DFT results

the reaction TiBr4* + AlH2* → AlH2Br* + TiBr3* on Al-terminated γ-TiAl(110)
functional: harmonic transition-state theory on optB88-vdW//rev-vdW-DF2
remark: the same calculation in rev-vdW-DF2 missed its lab check on barriers
log10 of the forward rate constant in site⁻¹ s⁻¹ at 200 °C and unit coverages: 9.7
log10 of the forward rate constant in site⁻¹ s⁻¹ at 300 °C and unit coverages: 10.2
log10 of the forward rate constant in site⁻¹ s⁻¹ at 400 °C and unit coverages: 10.6

slab model of the tetragonal HfO<sub>2</sub> (110) surface (P42/nmc, free-standing, 2 cation layers), Miller indices refer to a 3.6 × 3.6 × 5.2 Å cell, 2 O per 26 Å² cell on each surface replaced by 2 F each
functional: PBEsol on r²SCAN+rVV10 geometries
remark: not checked against measurements
energy of the parent bulk crystal relative to the bulk monoclinic (P21/c) phase: 134.8 meV per cation

wurtzite Al0.75Sc0.25N with Mg on 4.17% of the cation sites and O on 4.17% of the anion sites, stress-free, one quasi-random Al34Sc12Mg2N46O2 cell, single domain
functional: r²SCAN+rVV10
remark: not checked against measurements
piezoelectric stress coefficient e<sub>33</sub>: 2.34 C m⁻²
piezoelectric stress coefficient e<sub>31</sub>: -0.76 C m⁻²
piezoelectric stress coefficient e<sub>15</sub>: -0.29 C m⁻²
effective piezoelectric stress coefficient e<sub>31</sub>,f of a clamped film: -2.04 C m⁻²

amorphous indium gallium zinc oxide with an atomic ratio of In:Ga:Zn = 5:1:6, O atom (neighbours Zn at 1.93 Å (which has 4 O), Zn at 2.10 Å (4 O), In at 2.13 Å (5 O), In at 2.42 Å (4 O); 3.05 Å from the defect) at an O vacancy holding one H (charge -1; as H on metal; the missing O was bonded to 2 In and 2 Zn; nearest metals In at 1.6 Å, In at 1.9 Å, In at 2.5 Å, Zn at 2.5 Å and Zn at 2.8 Å)
functional: r²SCAN ΔSCF
remark: not checked against measurements; a learned potential made the glass; it may ionize in a larger cell; metals trap two of the electrons, and in HSE06 such forms are almost never as stable as charge +1; includes a lasting rearrangement of the glass; without the cell's charged background, about 0.2 eV higher per unit of positive charge
O 1s chemical shift in binding energy, referenced to the average of all O sites in the defect-free film: -0.50 eV

perovskite CaZrO3, (001) film at +2% biaxial strain, space group P21/m
functional: GGA-PBEsol
remark: not checked against measurements
strain energy E<sub>strain</sub> relative to the zero-stress cell: 49.6 meV per formula unit
⟨σ<sub>∥</sub>⟩ (tension positive): 6.1 GPa

Si–O bond-breaking step in the wet etching of SiO<sub>2</sub> (modeled by the Si(OH)F<sub>2</sub>-OSiH<sub>3</sub> cluster) by aqueous HO<sub>2</sub>⁻ with retention of the etchant's O–O bond, 1 M etchant, 3 more waters treated explicitly, associative channel
functional: DLPNO-CCSD(T)/CBS//B3LYP-D4 plus ωB97M-V/SMD solvation
remark: this method missed its lab check
G(reactant complex) − G(separated reactants) at 25 °C: -36.3 kJ mol⁻¹
free energy of the Si–O bond-forming transition state TS1 relative to the isolated reactants at 25 °C: 13.1 kJ mol⁻¹
relative Gibbs energy of intermediate 1 (adduct, 25 °C, separated reactants = 0): -31.0 kJ mol⁻¹
free energy of the second transition state (formation of the Si–O bond) relative to the isolated reactants at 25 °C: 2.4 kJ mol⁻¹
Gibbs energy ΔG of the 2nd intermediate (addition complex) relative to the infinitely separated reactants at 25 °C: 3.3 kJ mol⁻¹
relative free energy of TS3 (2 H transfers, 25 °C, isolated reactants = 0): 48.6 kJ mol⁻¹

unsupported (010) thin film of brookite-phase TiO<sub>2</sub> with 2 cation layers, hkl relative to a 9.2 Å × 5.4 Å × 5.1 Å cell, unpassivated
functional: r²SCAN+rVV10
remark: not checked against measurements; the film left that phase as it relaxed, and what it became depends on the search
mean bond length in cation plane 1 from each surface, averaged over both sides: 1.886 Å

the reaction Al(N(CH3)2)(CH3)2* → Al(N(CH3)2)(CH3)* + CH3* on Mo(111)
functional: r²SCAN+rVV10//rev-vdW-DF2
remark: the same calculation in rev-vdW-DF2 missed its lab check; the saddle has no imaginary mode on a rigid slab
activation energy (E<sub>a</sub>) relative to the adsorbed reactant state: 0.47 eV
apparent activation barrier, referenced to the gas-phase reactant: -3.62 eV

cyclo[CH(SiH)CHCHCHCH](ads) → C5H5(ads) + SiH(ads) over Si-terminated NbSi<sub>2</sub> (10-12)
functional: harmonic transition-state theory on r²SCAN+rVV10//rev-vdW-DF2
remark: the same calculation in rev-vdW-DF2 missed its lab check on barriers
log10(k<sub>1</sub>/s⁻¹), forward step, T = 200 °C: 8.8
log10(k<sub>1</sub>/s⁻¹), forward step, T = 300 °C: 9.8
log10(k<sub>1</sub>/s⁻¹), forward step, T = 400 °C: 10.5
common logarithm of the rate constant of the back reaction in s⁻¹ per site, at 300 °C and unit coverages: 6.4

gaseous MoCl3(OMe)⁻, quartet, anion of: trichloro(methoxo)molybdenum
functional: ωB97M-V//ωB97X-D3(BJ)
remark: the doublet is spin-contaminated, so the true gap may differ much
ΔE<sub>el</sub>(quartet → doublet): 0.48 eV

the gas-phase reaction Fe(triaz)3 → Fe(triaz)2 + triaz, triaz: 1,3-diisopropyltriazenido
functional: ωB97M-V//PBE0-D3(BJ)
remark: not checked against measurements; the functionals disagree widely; a ground state's spin is unsure
bond strength as the dissociation enthalpy at T = 298 K: 190.2 kJ mol⁻¹
ΔG (298 K, 1 bar): 98 kJ mol⁻¹
ΔG (500 K, 1 bar): 36 kJ mol⁻¹
ΔG (700 K, 1 bar): -24 kJ mol⁻¹

the aqueous cleavage of the Ge-Si bond of Ge(SiH3)(OH)2-SiH3 (a cluster model of SiGe) by two HF, 3 further explicit waters, etchant at 1 mol/L, its parts already together, direct path with no adduct
functional: r²SCAN-D4/SMD//B3LYP-D4
remark: this method missed its lab check; ωB97M-V's barriers for Ge and SiGe are far above those from measured etch rates
activation free energy at 25 °C (largest rise from the reactants or any earlier minimum): 142.7 kJ mol⁻¹
log10 k (Eyring, per bond, k in s⁻¹, 25 °C, 1 M preassociated etchant): -12.2

otherwise H-covered Ge(110), band of the Ge-H stretch of GeH bonded to three Ge (2 modes per cell) at the reacting site before the step SiH3* → SiH* + H2(g) (at two bonded surface atoms (Ge-SiH3 and Ge-H)), 1.4 nm² cell
functional: r²SCAN+rVV10
remark: not checked against measurements; this method's intensities are noisy on Si and Ge, and weak ones by twofold or more
surface-normal component of the infrared intensity per cell: 29 km/mol

bare Pt(111), reaction SiMe2(NMe2)2 → C6H17N2Si* + H* (by C-H scission; SiMe2(NMe2)2 = bis(dimethylamino)dimethylsilane), 1.07 nm² cell, gas at 10 Pa
functional: transition-state theory on optB88-vdW//r²SCAN+rVV10
remark: r2SCAN+rVV10 missed its lab check on sticking probabilities; assumes that the H is carried off; its electronic state is in doubt
common logarithm of the net per-site reaction rate in s⁻¹ at 150 °C, competition from other reactions ignored: 4.1
common logarithm of the net per-site reaction rate in s⁻¹ at 250 °C, competition from other reactions ignored: 4.1
common logarithm of the net per-site reaction rate in s⁻¹ at 350 °C, competition from other reactions ignored: 3.2
common logarithm of the net per-site reaction rate in s⁻¹ at 450 °C, competition from other reactions ignored: 2.3

a-In<sub>2</sub>O<sub>3</sub>, reaction In-O + H2O → In-OH + H-O of one molecule with one In-O bond, at one 2.23 Å bond picked as typical, with the attacked In bonded to 6 O, and the leaving O to 4 In at angles of 101°, 103° and 114° to the bond, with the molecule beside it, before it reacts
functional: r²SCAN+rVV10
remark: a learned potential made the glass; other bonds change too
net Bader charge of the indium atom under attack: 1.91 e
Bader charge of the leaving oxygen: -1.29 e
Bader charge of the oxygen from the molecule: -1.32 e
QTAIM charge of the transferred H atom: 0.62 e

GaN, pair made of the N vacancy and Mg at the Ga position (V<sub>N</sub>–Mg<sub>Ga</sub>), charge +1, spin 1/2, about Cs symmetry, nucleus: Ga with 3 N at 1.89 to 1.90 Å, with the most spin, mean of 2 alike
functional: r²SCAN on HSE06 geometries
remark: this charge is never the stable one; the isotropic part lacks core polarization; in a test radical the isotropic part was over 25% off the all-electron value
gallium-69 contact hyperfine constant: 104 MHz
anisotropic part (A∥ − a<sub>iso</sub>)/2 of the ⁶⁹Ga hyperfine interaction: 32.6 MHz

Σ13 (510)[001] symmetric tilt grain boundary in rock-salt MgO
functional: GGA-PBEsol
remark: not checked against measurements
GBE (grain boundary energy): 1.601 J/m²

α-quartz SiO<sub>2</sub> (P3<sub>2</sub>21), C at the O position (C<sub>O</sub>), most favourable atomic arrangement for each defect charge
functional: HSE
remark: the supercell may bias an open shell's anisotropy; not checked against measurements
sensitivity of the defect formation energy to biaxial tensile strain in the (001) plane, charge state -1, electron chemical potential at the VBM: -45 meV/%
minimum ∂E<sub>form</sub>/∂ε over orientations, uniaxial tension along [100] with lateral relaxation, charge state -1, Fermi level at E<sub>v</sub>: -39 meV/%
formation energy change per unit tensile strain under [100] uniaxial stress, highest value over orientations, q = -1, E<sub>F</sub> at the valence band maximum: -9 meV/%

alpha-GeTe (R3m), C at an interstitial site (C<sub>i</sub>), μ<sub>i</sub> = μ<sub>i</sub>(pure element) for every species
functional: r²SCAN+rVV10 with HSE06 band edges
remark: a lower state may be missing; not checked against measurements
defect formation energy with E<sub>F</sub> halfway between the VBM and CBM: 2.85 eV
ground-state defect charge for E<sub>F</sub> − E<sub>V</sub> = E<sub>g</sub>/2: -2 e

lone Mo adatom on the Ag-alloyed Ta(110) surface, with Ag in 25% of top-layer sites
functional: transition-state theory on r²SCAN+rVV10
remark: not checked against measurements; the added element's arrangement is assumed; the prefactor is assumed, and may be tenfold off
exchange frequency per pathway with a surface atom at 25 °C: 15 s⁻¹
exchange frequency per pathway with a surface atom at 100 °C: 3200 s⁻¹
exchange frequency per pathway with a surface atom at 250 °C: 1.5e+06 s⁻¹
exchange frequency per pathway with a surface atom at 400 °C: 4.6e+07 s⁻¹

single-atom Ga on a suspended graphene monolayer with a 21.8° misorientation tilt grain boundary built from pentagons and heptagons
functional: rev-vdW-DF2 on r²SCAN+rVV10 geometries
remark: not checked against measurements
penetration barrier through the sheet from the landing site: 7.28 eV

interstitial H near the interface of Al2O3 on As-terminated In0.5Ga0.5As(001), 5.0 Å into the amorphous Al2O3 from interface 1, the upper As-terminated (001) face of In0.5Ga0.5As against Al2O3, bonded to 1 O at charge +1, bonded to 2 Al at charge -1, Fermi level at the VBM of In0.5Ga0.5As, against H2 molecules
functional: HSE
remark: one site in one model; not checked against measurements
formation energy, charge state +1: 0.59 eV

WSF<sub>3</sub>⁻ formation by gas-phase elimination of atomic F from WSF<sub>4</sub>⁻
functional: ωB97M-V//ωB97X-D3(BJ)
remark: not checked against measurements
ΔE of dissociation at 0 K: 5.39 eV

ferroelectric t-PbTiO<sub>3</sub>(001) (P4mm) between (001)-oriented platinum plates with no voltage across them, 17 cation planes thick, ending in TiO2, fcc Pt strained to fit the film, abrupt single-domain model, with Hf in place of all the outermost cations at its top interface
functional: PBEsol on r²SCAN+rVV10 geometries
remark: not checked against measurements; a band edge may be pinned at the Fermi level; such voltages were far off in lab checks, mostly with the wrong sign
V<sub>bi</sub> at D = 0 (top electron barrier minus bottom): 0.31 V

CO<sub>2</sub>* → CO* + O* on Ni(111)
functional: r²SCAN+rVV10//rev-vdW-DF2
remark: not checked against measurements
energy change of the surface reaction, each species adsorbed on its own: -1.22 eV

acid dissociation [Ba(OH)(H<sub>2</sub>O)<sub>7</sub>]⁺(aq) ⇌ [Ba(OH)<sub>2</sub>(H<sub>2</sub>O)<sub>5</sub>](aq) + H<sub>2</sub>O + H⁺(aq)
functional: r²SCAN-D4/SMD//B3LYP-D4 with no outer waters and a literature proton hydration energy
remark: the same calculation in ωB97M-V/SMD missed its lab check; the method's mean absolute error on like measurements is 4.0 log units
acidity constant pK_a at 25 °C: 16.4

β-Si<sub>3</sub>N<sub>4</sub>(0001) (6.0 NH<sub>2</sub>/nm², 6.0 NH/nm²), C atom (in C5H5Mg; bonded to H, 2 C and Mg; one of 2 alike) of the adsorbed product of the step N-H* + MgCp2 → N-Mg(C5H5)* + CpH, surface coverage 0.67 nm⁻²
functional: r²SCAN on r²SCAN+rVV10 geometries
remark: the product may have lower forms
ground-state QTAIM charge of C: -0.23 e
Q<sub>Bader</sub> of C (final state, incl. core-hole charge): -1.32 e
ΔN<sub>Bader</sub> of the adsorbate (core-hole state minus ground state, overestimates charge transfer): 0.10

gaseous ZrCp2Me⁺, singlet, cation of: bis(cyclopentadienyl)(methyl)zirconium
functional: ωB97X-D3(BJ)
shortest center-to-ligand Zr-C distance: 2.189 Å
maximum centre-to-ligand Zr–C distance: 2.471 Å
C–Zr–Cp(centroid) angle: 108 degrees
∠Cp–Zr–Cp: 138 degrees

an O vacancy with added 2 H near the interface of amorphous HfO2 on amorphous InGaZn4O7, 1.0 Å into the amorphous HfO2 from interface 1
functional: HSE
remark: one site in one model
M<sub>tot</sub> (spin) for charge state 0: 0.00 μ_B

self-trapped hole center in a-InGaZnO<sub>4</sub> (peroxide configuration, q = +2), in a few-Å radius around an O site at the VB edge, original nearest neighbors Zn 1.91 Å, In 2.04 Å, In 2.10 Å
functional: HISS
remark: a learned potential made the glass; not checked against measurements, and a related check on crystals missed; a single hole may be bound too weakly; one site in one model
correlation energy U including structural relaxation: -0.70 eV

bare Si(100), with buckled dimers (p(2×2)), surface Si atom (bonded to 3 Si, and to W of the adsorbate; 0.1 Å below the adsorbate-free surface's top heavy atom) beside reacted W(CO)6 (split into C5O5W (on Si) and CO (on Si)), coverage 0.85 per nm²
functional: r²SCAN+rVV10
remark: other products may be lower
Si-Si bond length (min): 2.38 Å
d<sub>max</sub>(Si–Si): 2.44 Å
bond length between surface Si and adsorbate W: 2.64 Å

C15 CsBi<sub>2</sub>, r2SCAN-relaxed structure
functional: GGA-PBEsol
remark: without dispersion, so weakly bound layers or chains may lie too far apart
areal ballistic conductance for transport normal to the (001) plane: 0.472 ×10¹⁵ S/m²
areal ballistic conductance for transport normal to the (110) plane: 0.479 ×10¹⁵ S/m²
areal ballistic conductance for transport normal to the (111) plane: 0.430 ×10¹⁵ S/m²